DFT results

[DFT (LDA)] monoclinic Pt1 S4 Sn1 (space group #10), sheet, 2 monolayers: ionization potential = 6.1 eV
[RPBE] rhombohedral Cr1 Ir6 Mn1 Si8 (space group #146) (remark: doubtful: it includes the strain energy of another functional's geometry): formation energy = -0.4 eV/atom
[DFT (PBE)] C40 TaSi2: density of states within about 0.4 eV of the Fermi level = 0.301 states/eV per atom
[DFT (PBEsol)] monoclinic Ni4 Pt1 (space group #12), (100)-oriented surface, 3.6 Å thick film: density of states within about 0.2 eV of the Fermi level = 2.034 states/eV per atom, spin polarisation near the Fermi level = -67.05 %, largest spin moment on one atom = 0.799 μB
[PET-OMat-S (machine-learned potential)] ilmenite LiNbO3, neutral Nb on the Li site, 40-atom cell, chemical potentials of the pure elements: formation energy = 2.4 eV
[LAK] tetragonal B2 Ga2 In1 P5 (space group #119), (100)-oriented surface, 5.4 Å thick film (remark: doubtful: it includes the strain energy of another functional's geometry): surface energy = 0.9 J/m2
[DFT (PBEsol)] orthorhombic Al2 Ba1 In2 (space group #44), (010)-oriented surface, 9.5 Å thick film: mean distance to the nearest neighbour = 2.915 Å, distance between the film's outermost nuclei = 7.614 Å, shortest distance between two atoms = 2.705 Å
[MACE-MPA-0 (machine-learned potential)] monoclinic ordered Fe3NiAs0.5P1.5 (space group #6): shear modulus (Hill average) = 57.58 GPa, Young's modulus (Hill average) = 151.9 GPa, highest zone-centre vibration of the computed cell = 373.5 cm⁻¹, energy of mixing from Fe3NiP2 and Fe3NiAs2 in the Pmn21 structure = 15.00 meV/atom, Poisson's ratio (Hill average) = 0.319, longitudinal speed of sound in a polycrystal = 5.334 km/s